Computed values

The reaction Si-H + H2 → Si-H + H2 of one molecule with one Si-H bond in a-SiC:H with 42 at.% H (modeled as Si40C44H60) (at one 1.47 Å bond picked for a low transition state, with the attacked Si bonded to 1 H and 3 C, and the leaving H to 1 Si, in the product) was studied in r2SCAN+rVV10 (remark: the glass is a bond-switching model), where its internuclear distance r between the target silicon and the molecule's hydrogen atom that attacks it equals 1.47 Å.